First-principles data

When the gas-phase insertion Co(tmeda)Cl2 + SiF2 → Co(SiClF2)(tmeda)Cl (tmeda: tetramethylethylenediamine) is calculated with ωB97X-D3(BJ), the Co···Cl distance for the cleaved bond in the product is 3.72 Å, the Co-Cl Mayer BO (cleaved bond, product) is 0.03, the newly formed Co–Si bond distance in the product is 2.39 Å, the product Mayer bond order for the newly created Co–Si bond is 0.92, the newly formed Si–Cl bond distance in the product is 2.12 Å and the product Mayer bond order for the newly created Si–Cl bond is 0.98.